DFT results

Compound  System  Functional  Remark  Result
(0001)-oriented β-Si$_{3}$N$_{4}$ with surface concentrations of 6.0 × 10¹⁴ NH$_{2}$/cm² and 6.0 × 10¹⁴ NH/cm²  N atom (in C2H11AlHfN3; bonded to 2 H and Hf; accepting an H bond from N) of the adsorbed product of the step Hf-N-H* + AlMe3 → Hf-N-AlMe2* + CH4 (earlier: HfCl4 binds at N-H and loses Cl as HCl, then NH3 replaces the grafted group's Cl with NH2, releasing HCl (three times)), adsorption density 0.67 nm⁻²  PBEsol ΔSCF on r2SCAN+rVV10 geometries  its lab check passed, but had no case like this; the product may have lower forms  N 1s core-level binding energy (CLBE, from the surface's pre-adsorption vacuum level, aligned to one measured peak) 400.80 eV; N 1s core-level shift with respect to the substrate line 0.25 eV
α-cristobalite SiO$_{2}$(101) surface with 4.9 single silanol groups per nm²  N atom (in C6H6N; bonded to H and C, and to Si of the surface) of the adsorbed product of the step OH* + aniline → NHPh* + H2O, adsorption density 0.61 nm⁻²  PBEsol ΔSCF on r2SCAN+rVV10 geometries  its lab check passed, but had no case like this; the product may have lower forms  N 1s core-level binding energy (CLBE, from the surface's pre-adsorption vacuum level, aligned to one measured peak) 404.39 eV
Ir(111) (clean surface)  N atom (bonded to 2 C and Hf; one of 2 alike) of intact adsorbed Hf(NMe2)4, adsorption density 0.98 nm⁻²  r2SCAN ΔSCF on r2SCAN+rVV10 geometries  its lab check passed, but had no case like this  binding energy of the N 1s photoemission line (zero at the Fermi level, calibrated using one measured line) 397.37 eV
Si(100)-(2×1), with one Cl on each dimer atom  N atom (bonded to 2 Si of the surface) of reacted NF3 (split into N (on Si) and 3 × F (on Si)), coverage 0.85 per nm²  PBEsol ΔSCF on r2SCAN+rVV10 geometries  other products may be lower  N 1s core-level binding energy (CLBE, from the surface's pre-adsorption vacuum level, aligned to one measured peak) 401.43 eV